DFT results

Compound, Symmetry, Case, Method, Remark, Result
RuGa3, P42/mnm, electrons, HSE06 + spin-orbit coupling, -, Seebeck coefficient at 900 K and a carrier concentration of 1e+18 cm⁻³ 106 μV K⁻¹; Seebeck coefficient at 900 K and a carrier concentration of 1e+19 cm⁻³ -452 μV K⁻¹; Seebeck coefficient at 900 K and a carrier concentration of 1e+20 cm⁻³ -317 μV K⁻¹; Seebeck coefficient at 900 K and a carrier concentration of 1e+21 cm⁻³ -158 μV K⁻¹
monoclinic potassium magnesium zirconium selenide K2MgZr2Se6, "C2/m, monoclinic", at T = 300 K, r2SCAN+rVV10, -, "κL,a 2.1 W/m-K; κph ∥ b 1.7 W/m-K; κL along c 1.1 W/m-K"
Ba2AsP, Cm, -, r2SCAN+rVV10, -, "RMS atomic displacement (P, a axis, 298 K) 0.111 angstrom; square root of the b-axis mean-square displacement of P at 298 K 0.119 angstrom; P c-axis RMS displacement at 298 K 0.120 angstrom"
orthorhombic titanium tin oxide TiSn3O8, "Immm, orthorhombic", at T = 300 K, r2SCAN, -, frequency at which the normalised accumulated lattice thermal conductivity reaches 50% 90 cm⁻¹; frequency at which the normalised accumulated lattice thermal conductivity reaches 90% 216 cm⁻¹
tetragonal Ag2La2O2SeS, "P4mm, tetragonal", -, r2SCAN, signs depend on the cell's orientation, linear electro-optic coefficient r33 0.90 pm/V; linear electro-optic coefficient r51 0.15 pm/V; linear electro-optic coefficient r13 -0.11 pm/V
orthorhombic yttrium nickel germanide YNiGe3, "Cmmm, orthorhombic", -, r2SCAN, without LO-TO splitting, ω_max(Γ) 310 cm⁻¹
triclinic scandium niobium oxide Sc11Nb3O24, "P1, triclinic", p-type conduction, r2SCAN + spin-orbit coupling, -, maximum PF/τ at 300 K 9.8 ×10¹⁰ W/(m K² s); maximum PF/τ at 600 K 13 ×10¹⁰ W/(m K² s); maximum PF/τ at 900 K 13 ×10¹⁰ W/(m K² s)
triclinic Rb2UO2Cl4·2H2O, "P-1, triclinic", electron carriers, HSE06 + spin-orbit coupling, "The electrons are so heavy that they may hop rather than move in bands, which the calculation assumes", maximum PF/τ at 300 K 0.40 ×10¹⁰ W/(m K² s); maximum PF/τ at 600 K 0.21 ×10¹⁰ W/(m K² s); maximum PF/τ at 900 K 0.14 ×10¹⁰ W/(m K² s)
tetragonal GaCuSr2O3S, "P4/nmm, tetragonal", -, r2SCAN + spin-orbit coupling, "The undoped crystal's own electrons and holes change the coefficient by 10 μV/K or more up to 10¹⁸ per cm³ at 900 K, and the second set's often at heavier doping and lower temperature too. Those values hang on the gap, and on giving electrons and holes the same relaxation time. r2SCAN usually makes a gap too narrow. HSE06 gives these bands a gap of 2.05 eV", intrinsic carrier concentration at 600 K 6.9e+14 cm⁻³; intrinsic carrier concentration at 900 K 5.7e+16 cm⁻³
orthorhombic Ag2GeSiTe4, "Fmm2, orthorhombic", p-type conduction, HSE06 + spin-orbit coupling, -, Seebeck coefficient at 900 K and a carrier concentration of 1e+18 cm⁻³ 4 μV K⁻¹; Seebeck coefficient at 900 K and a carrier concentration of 1e+19 cm⁻³ 328 μV K⁻¹; Seebeck coefficient at 900 K and a carrier concentration of 1e+20 cm⁻³ 246 μV K⁻¹; Seebeck coefficient at 900 K and a carrier concentration of 1e+21 cm⁻³ 116 μV K⁻¹
hexagonal Sm3WO9B, "P63, hexagonal", at T = 300 K, r2SCAN, -, phononic part of the thermal conductivity 3.0 W/m-K; κL (isotopically pure) 3.1 W/m-K; polycrystalline lattice thermal conductivity (100 nm grain size) 2.2 W/m-K; lattice thermal diffusivity αL 1.2 mm²/s; constant-volume heat capacity 2.42 MJ/(m³ K); anharmonic phonon linewidth as a percentage of phonon frequency (weighted by heat capacity) 2.4
tetragonal Al3CuP2Se2, "P-4m2, tetragonal", copper 2p3/2 core state, HSE06, -, core-level binding energy referenced to the VBM 929.48 eV
tetragonal BiOSe, "I4/mmm, tetragonal", p-type conduction, r2SCAN + spin-orbit coupling, "The undoped crystal's own electrons and holes change the coefficient by 10 μV/K or more up to 10¹⁹ per cm³ at 600 K and up to 10²⁰ at 900 K, and the second set's often at heavier doping and lower temperature too. Those values, of which some even have their sign reversed, hang on the gap, and on giving electrons and holes the same relaxation time. r2SCAN usually makes a gap too narrow. HSE06 gives these bands a gap of 0.86 eV", Seebeck coefficient at 900 K and a carrier concentration of 1e+18 cm⁻³ -142 μV K⁻¹; Seebeck coefficient at 900 K and a carrier concentration of 1e+19 cm⁻³ -8 μV K⁻¹; Seebeck coefficient at 900 K and a carrier concentration of 1e+20 cm⁻³ 346 μV K⁻¹; Seebeck coefficient at 900 K and a carrier concentration of 1e+21 cm⁻³ 184 μV K⁻¹
tetragonal Th2N2Te, "I4/mmm, tetragonal", p-type conduction, r2SCAN + spin-orbit coupling, -, maximum PF/τ at 300 K 6.6 ×10¹⁰ W/(m K² s); maximum PF/τ at 600 K 21 ×10¹⁰ W/(m K² s); maximum PF/τ at 900 K 38 ×10¹⁰ W/(m K² s)
orthorhombic Ca2SiS4, "Pnma, orthorhombic", at T = 300 K, r2SCAN, -, "κL,a 2.6 W/m-K; κph ∥ b 3.8 W/m-K; κL along c 5.2 W/m-K"
monoclinic GeNb2O6, "C2/c, monoclinic", -, r2SCAN, has imaginary modes, maximum imaginary frequency in the phonon spectrum (given as negative) -116 cm⁻¹; maximum phonon frequency 933 cm⁻¹; maximum longitudinal phonon frequency at the Gamma point 928 cm⁻¹
M′-TaSmO4, -, p-type conduction, HSE06, -, Seebeck coefficient at 900 K and a carrier concentration of 1e+18 cm⁻³ 800 μV K⁻¹; Seebeck coefficient at 900 K and a carrier concentration of 1e+19 cm⁻³ 601 μV K⁻¹; Seebeck coefficient at 900 K and a carrier concentration of 1e+20 cm⁻³ 405 μV K⁻¹; Seebeck coefficient at 900 K and a carrier concentration of 1e+21 cm⁻³ 226 μV K⁻¹
trigonal magnesium zinc oxide MgZnO2, "P3m1, trigonal", -, r2SCAN, without LO-TO splitting, ω_max(Γ) 541 cm⁻¹
PdSi4P4, P1, at 600 K, r2SCAN, -, κL along a in a single 100 nm grain 3.0 W/m-K; intragrain lattice thermal conductivity along b for a grain size of 100 nm 3.1 W/m-K; κL ∥ c (within one 100 nm grain) 3.6 W/m-K
tetragonal intermetallic Fe5Ni4, "I4/mmm, tetragonal", -, r2SCAN, -, avg. on-site spring constant k of Fe 163 N/m; avg. on-site spring constant k of Ni 140 N/m
rhombohedral HgAsP, "R3m, rhombohedral", -, r2SCAN+rVV10, -, energy above the convex hull 62 meV/atom; cohesive energy of the solid 2.39 eV atom⁻¹; crystal density 6.87 g/cm^3; spin-orbit-corrected formation energy per atom 0.084 eV atom⁻¹
NbFeSb, F-43m, -, r2SCAN, -, highest polar longitudinal optical phonon frequency 358 cm⁻¹
hexagonal intermetallic HfNiGa, "P-62m, hexagonal", -, r2SCAN, -, dν/dP of the highest-wavenumber mode 3.0 cm-1/GPa; mode gamma of the highest-energy phonon 2.02; minimum mode Grüneisen parameter γ_min (ω ≥ 50 cm-1) 1.2; bulk modulus (K) 163 GPa
tetragonal indium aluminum antimonide InAlSb2, "P-4m2, tetragonal", at T = 600 K, r2SCAN+rVV10, -, median free path of the heat carriers 110 nm; median vg (heat carriers) 2.1 km/s; median lifetime of heat-carrying phonons 50 ps